Within transition-state theory on r2SCAN+rVV10, one Ar atom in a-CaMgSi2O6 (at one cell's bottleneck, in a ring of 2 Mg, 4 Si and 6 O atoms, centred 1.27 Å from the nearest atom of the undisturbed glass, closest contact Ar to O 2.69 Å) (remark: not checked against measurements; a learned potential made the glass; bonds of the glass change; the top is approximate, as no saddle converged; uncertain by an order of magnitude or more; a real film may be far more permeable) is found to have a log₁₀[P/(mol m⁻¹ s⁻¹ Pa⁻¹)] (that cell, dilute gas, 25 °C) of -51.4, a log₁₀[P/(mol m⁻¹ s⁻¹ Pa⁻¹)] (that cell, dilute gas, 200 °C) of -37.5, a log₁₀[P/(mol m⁻¹ s⁻¹ Pa⁻¹)] (that cell, dilute gas, 400 °C) of -30.5 and a log₁₀[P/(mol m⁻¹ s⁻¹ Pa⁻¹)] (that cell, dilute gas, 900 °C) of -23.3.

A complex of F at the O position and Si on the Hf site in HfSiO4 (#141) (charge 0, spin 1/2, about C1 symmetry, nucleus: O with 2 Si at 1.66 to 1.70 Å and 1 Hf at 2.30 Å, 1.7 Å from the atom with the most spin) was studied in HSE06, where its ¹⁷O HFC principal value Aii (lowest in magnitude) equals -48.2 MHz, its principal component of A(¹⁷O) with the second-largest magnitude equals -48.8 MHz, its principal component of A(¹⁷O) with the largest absolute value equals -70.4 MHz and its core-polarisation term of the isotropic ¹⁷O HFCC equals 4.78 MHz.

F on C's site in 3C-SiC (F-43m) (net spin 0 μB at charge +3 and 1 μB at charge +2) was studied in DD-r2SCAN (remark: such values missed their lab check), where its ΔE_rel at q = +3, initial geometry q = +2 equals 0.21 eV, its Huang–Rhys factor for lattice relaxation after the charge-state change +2 → +3, evaluated in charge state +3 equals 3.0, its effective vibrational quantum ħΩ at charge +3 along the generalized coordinate Q between charge states +3 and +2 equals 56 meV, its ΔE_rel at q = +2, initial geometry q = +3 equals 0.18 eV, its Huang–Rhys factor for lattice relaxation after the charge-state change +3 → +2, evaluated in charge state +2 equals 2.6 and its effective vibrational quantum ħΩ at charge +2 along the generalized coordinate Q between charge states +3 and +2 equals 50 meV.

A C atom (in C3H7AlO; bonded to 3 H and C; 1.6 Å above the adsorbate-free surface's top heavy atom) of the adsorbed product of the step O-H* + O-AlMe(OiPr)* → (O)2Al(OiPr)* + CH4 (earlier: AlMe2(OiPr) monomer binds at O-H and loses Me as CH4) on am-Ta2O5 with a surface OH concentration of 4.7 per nm² (0.79 nm⁻² coverage) was studied in r2SCAN ΔSCF on r2SCAN+rVV10 geometries (remark: not checked against measurements; one small patch, and a learned potential made the glass; the surface is metastable, as it has a lower form; the product may have lower forms), where its C 1s BE shift from gas-phase Al(CH3)2(OiPr) (reference atom: C bonded to 3 H and C) equals -0.57 eV, its initial-state part of the C 1s shift (relative to C bonded to 3 H and C in gaseous AlMe2(OiPr)) equals 0.29 eV and its final-state part of the C 1s core-level shift relative to C bonded to 3 H and C in gas-phase AlMe2(OiPr) equals -0.86 eV.

Within r2SCAN ΔSCF, the nearest metal to an H on metal at an O vacancy holding one H (charge +1) in amorphous mixed oxide of indium, gallium and zinc in the atomic proportions 5:1:3 (remark: not checked against measurements; a learned potential made the glass; without the cell's charged background, about 0.2 eV higher per unit of positive charge) is found to have a mean shift in Ga 2p core-electron binding energy (ΔCEBE) across 5 sites where the atom is gallium, measured from that element's average in the defect-free film of 0.40 eV, a minimum Ga 2p core-level binding-energy shift over 5 Ga sites (relative to the Ga mean in the defect-free film) of 0.19 eV and a Ga 2p core-level binding energy shift relative to the Ga average in the defect-free film (maximum over 5 sites where the atom is Ga) of 0.69 eV.

Within r2SCAN+rVV10//rev-vdW-DF2, the decomposition of NiCl2* to NiCl* + Cl* over Al/Ni-terminated NiAl(110) in the presence of coadsorbed C2H5 (5.3 nm⁻²) (cell cross-section 0.94 nm^2) (remark: the same calculation in rev-vdW-DF2 missed its lab check on clean surfaces' barriers; an adsorbed state may be short-lived; the layer rearranges into a lower form than its reference; the layer has a lower arrangement that the search missed; the saddle has no imaginary mode on a rigid slab; counts from the reactant's rearranged layer; the top may be too high, as its layer is in a higher form than the reactant's) is found to have a reverse activation barrier from the separately adsorbed products of 0.99 eV.

Within RPBE on rescaled PBEsol geometries, the [001] step on the (110) surface of Rh (#225) (1 ML high, unreconstructed) (remark: not checked against measurements; not converged with the slab's thickness or the k-mesh; not resolved from the numerical error) is found to have an inverse-square step repulsion constant A (A/w² contribution to the step energy per length at separation w) of 80 meV Å.

Fe at the Zr position in HfZrO4 (#2) (atomically ordered alloy, each species in equilibrium with its pure elemental phase) was studied in rev-vdW-DF2 with HSE06 band edges (remark: not checked against measurements), where its formation energy (EF = Eg/2) equals 7.35 eV and its stable charge state q at midgap EF equals -1 e.

Within optB86b-vdW on r2SCAN geometries, Be diffusion via vacancies in TaC (#225) (at a Ta lattice site with a paired Ta vacancy, rich limits bounded by the pure elements or by spontaneously forming vacancies, no competing compounds included) (remark: the same calculation in r2SCAN missed its lab check; the lowest pair isn't fully relaxed; diffusion in real samples may be far faster) is found to have an activation energy of diffusion with equilibrium vacancies, Ta-rich of 7.32 eV and an activation energy of diffusion with equilibrium vacancies, C-rich of 6.73 eV.

Within r²SCAN, a complex of N at the O position and Si at the Al position in theta-Al2O3 (lowest formation energy configuration for each q) (remark: not checked against measurements) is found to have a relaxation volume for q = +1, EF at the VBM of 0.3 Å3 and a relaxation volume at charge +1, Fermi level at the bottom of the conduction band of 7.5 Å3.

Within ωB97M-V//ωB97X-D3(BJ), the pre-reactive complex for gas-phase ligand exchange between ZnCl2 and SiH(CH3)3 to form ZnHCl and SiCl(CH3)3 (spin-zero state) (remark: not checked against measurements) is found to have an enthalpy at 298 K with respect to the infinitely separated reactants of -32.9 kJ/mol.

the process H2O + SiH2(OH)(GeH3) → SiH(OH)2(GeH3) + H2 in the aqueous phase (1 M undissociated species in pure water, implicit solvent only) was studied in LC-ωPBE-D3(BJ)/SMD//B3LYP-D4 (remark: checked against only a few measurements), where its ΔG_rxn at 25 °C equals -76.0 kJ/mol.

Within one-shot HSE06 on r2SCAN+rVV10 orbitals and geometries, a vacuum-separated HfO2 (101) slab containing 5 cation planes and constructed from the tetragonal structure (space group P42/nmc) (indexing cell 3.6 Å × 3.6 Å × 5.2 Å, H2O uptake of 5 per 45 Å² per side) (remark: not checked against measurements; it may have no barrier to the lower form; some molecules are loosely bound and turn easily; sensitive to the arrangement of H; only metastable; the k-mesh can miss a band edge) is found to have a bulk-referenced electron affinity (average of the two surfaces) of -0.01 eV.

Within HSE06, Cd at the Si position in beta-Si3N4 (#176) (charge -1, spin 1/2, about Cs symmetry, nucleus: Si with 4 N at 1.72 to 1.73 Å, 1.73 Å from the atom with the most spin, the lower in isotropic coupling's size of 2 such) is found to have a local spin population from Voronoi analysis of 0.008 electrons, a s-projected spin magnetization within the atom's PAW sphere of -0.003 electrons, a PAW-sphere p spin population of the atom of -0.006 electrons and a Nd↑ − Nd↓ in the atom's PAW sphere of 0.009 electrons.

Within HSE06 (partly with r2SCAN force constants) + T-matrix, the Zn interstitial in wurtzite GaN (uncharged) (remark: not checked against measurements) is found to have a lowest resonance frequency of phonon scattering from scattering phase shifts, sharp and broad resonances alike of 3.0 THz.

Within PBEsol ΔSCF on r2SCAN geometries, an O atom (bonded to 2 W at 2.19 to 2.20 Å and 2 Hf at 2.23 to 2.25 Å; 2.6 Å from the defect's centre; 1.6 Å into the orthorhombic Hf0.5Zr0.5O2 from the electrode's outer plane that the polarization points away from) at an O vacancy (1.4 Å outside the electrode's outer plane that the polarization points away from) in a stack of orthorhombic Hf0.5Zr0.5O2 film between (001)-oriented tungsten electrodes, with 6.0 extra oxygen atoms per square nanometer (remark: atoms' shifts narrowly missed their lab check; one small model of the interface; the stack has a lower, rebuilt form; atoms move off their sites; the defect has rebonded away from its first site; the shift's zero is unsure by a few tenths of an eV) is found to have a ΔBE O 1s vs. the mean reference line at 3 to 5.5 Å from the metal in pristine o-Hf0.5Zr0.5O2 of -0.17 eV, an initial-state part of the O 1s shift (relative to the mean line 3 to 5.5 Å from the metal in the orthorhombic Hf0.5Zr0.5O2 without the defect) of 0.51 eV and a final-state (screening) part of the O 1s shift (relative to the mean line 3 to 5.5 Å from the metal in the orthorhombic Hf0.5Zr0.5O2 without the defect) of -0.68 eV.

the reaction RuCp2* → Ru(cyclo[CCHCHCHCH])(Cp)* + H* on Al-terminated RuAl(100) precovered with 3.1 CH3CH(CH2)CH3 per nm² (1.61 nm² cell) was studied in harmonic transition-state theory on RPBE//rev-vdW-DF2 (remark: the saddle has no imaginary mode on a rigid slab; may be too fast, as any rise to the separated fragments isn't counted), where its log10(sr) at 300 °C, with sr the reactive sticking coefficient without blocking by the layer equals -30.3.

Within ωB97M-V without VV10//ωB97X-D3(BJ), gaseous AlMe2(hmds) (name: (bis(trimethylsilyl)amido)dimethylaluminium) (remark: not checked against measurements) is found to have an average static electronic dipole polarizability of 26.4 Å3.

Within RPBE-D3//r2SCAN+rVV10, ZrCp(NMe2)3 adsorbed on fluorinated anatase TiO2(101), with 5.2 terminal F and 5.2 bridging F per nm² (coverage 0.86 per nm², intact) (remark: not checked against measurements; its spin isn't that in which it was relaxed; the gap nearly closes, so it's sensitive to the cell and method) is found to have an adsorption energy, defined as E(adsorbate/surface) − E(surface) − E(free adsorbate) of -1.57 eV.

A Ga atom (bonded to 4 O; 3.63 Å from the defect) at an O vacancy (charge +2; the missing O was bonded to 1 In, 1 Ga and 1 Zn; nearest metals Zn at 2.7 Å, Zn at 2.7 Å, Ga at 2.8 Å, In at 3.1 Å and Ga at 3.6 Å) in amorphous In-Ga-Zn oxide (In:Ga:Zn = 2:1:2) was studied in LAK on r2SCAN geometries (remark: such values missed their lab check; a learned potential made the glass; includes a lasting rearrangement of the glass), where its ⁷¹Ga quadrupolar coupling constant C_Q equals 19.0 MHz.

A complex of Si at the Al position and the Al vacancy in wurtzite AlN (overall spin moment 2 μB when the defect charge is 0, 1 μB when it is -1) was studied in HISS (remark: this method missed its lab check), where its trap level Et − Ev (0/−) equals 2.51 eV and its trap depth Ec − Et (0/−) equals 4.11 eV.

An O atom (bonded to 2 Ga and 1 Zn; to 2 Ga and 2 Zn without the defect; 2.92 Å from the defect) at an O vacancy (charge 0; the missing O was bonded to 1 Ga and 2 Zn; nearest metals Zn at 1.5 Å, Ga at 1.7 Å, Zn at 1.9 Å, Ga at 3.2 Å and In at 3.6 Å) in amorphous mixed oxide of indium, gallium and zinc in the atomic proportions 1:4:1 was studied in r²SCAN (remark: such values missed their lab check; a learned potential made the glass; includes a lasting rearrangement of the glass), where its ¹⁷O QCC (C_Q) equals 4.94 MHz and its electric field gradient asymmetry parameter equals 0.07.

Within G0W0@ωB97X-D3(BJ)//ωB97X-D3(BJ), gaseous Ga(OAc) (name: (acetato)gallium) (remark: not checked against measurements) is found to have a binding energy of occupied level 8, counted from the highest, with levels of like energy grouped of 18.4 eV, a binding energy of occupied level 9, counted from the highest, with levels of like energy grouped of 24.3 eV, a binding energy of occupied level 10, counted from the highest, with levels of like energy grouped of 26.4 eV, a binding energy of occupied level 11, counted from the highest, with levels of like energy grouped of 30.0 eV and a binding energy of occupied level 12, counted from the highest, with levels of like energy grouped of 33.2 eV.

Within r²SCAN, an O atom (bonded to 2 In and 1 Ga; 3.32 Å from the defect) at an O vacancy with one H 2.3 Å away (charge -1; as H on metal; the missing O was bonded to 1 In, 2 Ga and 1 Zn; the metals nearest to the vacant site are Ga at 1.6 Å, In at 1.7 Å, Ga at 2.5 Å, Zn at 2.6 Å and In at 3.7 Å) in amorphous mixed oxide of indium, gallium and zinc in the atomic proportions 1:2:1 (remark: such values missed their lab check; a learned potential made the glass; metals trap two of the electrons, and in HSE06 such forms are almost never as stable as charge +1) is found to have a ¹⁷O QCC (C_Q) of 4.21 MHz and an electric field gradient asymmetry parameter of 0.45.

An O atom (in C4O4W; bonded to C) of the adsorbed product of the step W(CO)5* → W(CO)4* + CO* (earlier: W(CO)6 dissociates at its bond to CO) on bare Ta(110) slab (0.81 nm⁻² coverage) was studied in PBEsol ΔSCF on r2SCAN+rVV10 geometries (remark: its lab check passed, but had no case like this; the product may have lower forms; a charge-transfer final state, so the main line may lie higher), where its O 1s BE (vs. EF, one-point calibration to experiment) equals 532.04 eV.

The recoil ejection of SiBr from the surface of Br/Si(100) at a coverage of 6.8 nm⁻² (substrate initially bare with p(2×2) buckled dimers) (individual trajectory after a 16.57 eV surface-normal kick toward the vacuum on SiBr as a whole, linked to the slab by 3 Si–Si bonds, its Si located 2.10 Å below the uppermost atom, 1.18 nm² cell at 0 K) was studied in r2SCAN molecular dynamics, where its increase in potential energy at t = 9.59 fs equals 0.91 eV, its increase in potential energy at t = 19.66 fs equals 2.68 eV, its increase in potential energy at t = 30.09 fs equals 4.41 eV, its increase in potential energy at t = 42.84 fs equals 5.60 eV, its increase in potential energy at t = 54.34 fs equals 6.49 eV and its increase in potential energy at t = 66.46 fs equals 7.48 eV.

the Σ3 (111)[1-10] symmetric tilt grain boundary in fluorite CoSi2 (laterally clamped tension normal to the boundary at 0 K, bicrystal with 30 sites, least width 3.8 Å, boundary spacing 15 Å, 450 eV energy cutoff, clean bicrystal length as gauge length, tension counted positive) was studied in GGA-PBEsol (remark: a lower structure of the boundary may exist; the cell has a further fault beside this boundary), where its normal stress at 0% elongation equals -0.4 GPa, its normal stress at 3% elongation equals 9.1 GPa, its normal stress at 6% elongation equals 16.9 GPa, its normal stress at 9% elongation equals 22.8 GPa, its normal stress at 12% elongation equals 26.4 GPa and its normal stress at 15% elongation equals 28.9 GPa.

Within transition-state theory on r2SCAN+rVV10, one N2 molecule in amorphous ZrSiO4 (at one cell's bottleneck, in a ring of 2 Zr, 3 Si and 5 O atoms, centred 1.85 Å from the nearest atom of the undisturbed glass, closest contact N to O 2.26 Å) (remark: not checked against measurements; a learned potential made the glass; uncertain by an order of magnitude or more; a real film may be far more permeable) is found to have a log₁₀[P/(mol m⁻¹ s⁻¹ Pa⁻¹)] (that cell, dilute gas, 25 °C) of -63.0, a log₁₀[P/(mol m⁻¹ s⁻¹ Pa⁻¹)] (that cell, dilute gas, 200 °C) of -45.5, a log₁₀[P/(mol m⁻¹ s⁻¹ Pa⁻¹)] (that cell, dilute gas, 400 °C) of -36.6 and a log₁₀[P/(mol m⁻¹ s⁻¹ Pa⁻¹)] (that cell, dilute gas, 900 °C) of -27.6.

Within harmonic transition-state theory on optB88-vdW//rev-vdW-DF2, the reaction Ir(MeCp)(chd)* → Ir(cyclo[CH2CHCHCHCHCH])(MeCp)* + H* on Ir(211) precovered with 7.7 NH per nm² (1.82 nm² cell, chd: 1,3-cyclohexadiene) (remark: the same calculation in rev-vdW-DF2 missed its lab check on clean surfaces' barriers; the barrier may be far too high, as the path may not begin at the reactant's lowest pose; the barrier may be too low, as DFT didn't follow the whole path; DFT didn't follow the whole path; may be too fast, as any rise to the separated fragments isn't counted) is found to have a log10(sr) at 300 °C, with sr the reactive sticking coefficient without blocking by the layer of -2.8.

Be on C's site next to Ge on C's site in C (Fd-3m) (in its lowest form at each charge) was studied in HSE06, where its minimum principal component of the elastic dipole tensor for q = 0 (positive = expansive) equals 7.7 eV, its middle principal value of the elastic dipole tensor Pij at q = 0 (positive = expands the crystal) equals 44.3 eV and its highest principal component of the elastic dipole tensor, P_max (charge state 0, positive for expansion of the host) equals 44.3 eV.

HCl-adsorbed β-Ga2O3(010) (rearranged, initially clean, 10.2 molecules/nm²) (1.37 nm^2 surface supercell) was studied in r2SCAN+rVV10 (remark: a rebuilt layer, which a real surface needn't reach), where its average Bader atomic charge after the modification, for lifted surface Ga bonded to 3 of the added Cl equals 1.73 e and its avg. Ga–O backbond length, post-modification (intact bonds only, raised surface Ga with 3 added Cl attached) equals 1.896 Å.

Within LAK, N on O's site in a stack of monoclinic HfO2(010) between Mo(110) electrodes (monoclinic HfO2 region, 4.4 Å away from the last atomic plane of the electrode at interface 1, bonded to 3×Hf, 9.4×10¹³ cm⁻²) (remark: one site in one model; not checked against measurements) is found to have an E_f at the electrode's EF (N2 and O2 molecule references) of 3.49 eV.